Q: What does GFN1-xTB (tight binding) give for Ge3Si5 in P-4m2, #115 ((110) biaxial strain, ε = +1.2%)?
A: The total energy per atom referenced to zero strain is 2.407 meV/atom and the half-trace of the in-plane stress tensor (compression negative) is 1.381 GPa.

Task: estimate the SevenNet-0+D3(BJ) (machine-learned potential) result for CsKH2I4 in I422, #97.
Answer: lowest ω_opt(Γ) (< 0 if imaginary) -1010 cm⁻¹

Q: What does DFT (LDA) give for WMo2Cr in P4/mmm, #123?
A: The electronic DOS in a window of about ±0.2 eV centered on the Fermi energy is 0.634 states/eV per atom and the average Fermi velocity is 4.276 10⁵ m/s.

Q: What does EAM (force field) give for WAl in P4/mmm, #123 (remark: doubtful: it relaxed to a cell whose proportions differ from the given one's by over 8%)?
A: The lowest ω_opt(Γ) (< 0 if imaginary) is 161.6 cm⁻¹.

Q: What does PET-OMAD-S (machine-learned potential) give for HfSnGe2O8 in C2/m, #12?
A: The cell volume per atom is 11 Å³/atom.

Q: What does DFT-HSE06 give for Ge3C in C2/m, #12?
A: The electronic DOS in a window of about ±0.2 eV centered on the Fermi energy is 0.025 states/eV per atom.

Task: estimate the PET-OMat-S (machine-learned potential) result for Mg2YPt2 in I4/mmm, #139.
Answer: compression modulus 91 GPa

Q: What does SevenNet-0 (machine-learned potential) give for Al5P2As3 in C2, #5 (remark: without LO-TO splitting)?
A: The highest phonon wavenumber at q = 0 (without LO–TO splitting) is 391 cm⁻¹.

Q: What does DFT-HSE06 give for CsK2Ac3Te6 in C2/m, #12?
A: The orientationally averaged effective hole mass (harmonic average) is 0.482 m0 and the mixing energy relative to CsAcTe2 and KAcTe2 in the R-3m structure is 10.27 meV/atom.

Q: What does DFT-PBEsol give for BaCu2Sn in R-3m, #166 (using the BaAu2Sn cell parameters)?
A: The electronic DOS in a window of about ±0.2 eV centered on the Fermi energy is 0.333 states/eV per atom, the average Fermi velocity is 6.062 10⁵ m/s, the direction-averaged Drude plasma frequency is 3.715 eV, the bare in-plane plasma frequency ω_p,ab is 4.315 eV, the directionally averaged resistivity–mean free path product is 24.65 10⁻¹⁶ Ω m² and the in-plane ρ_0 × λ (⊥ c) is 18.96 10⁻¹⁶ Ω m².

Q: What does DFT-PBEsol give for CsMg2Cd2P3 in R-3m, #166 (remark: without LO-TO splitting)?
A: The highest phonon wavenumber at q = 0 (without LO–TO splitting) is 378 cm⁻¹.

Task: estimate the DFT-r2SCAN result for Ti2CuAl5 in P4/mmm.
Answer: volumetric mass density 3.967 g/cm^3, average nearest-neighbor distance 2.698 angstrom, a-axis lattice constant 3.815 angstrom, unit-cell parameter c 8.458 angstrom and mean distance between the titanium site and the 12 closest atoms 2.798 angstrom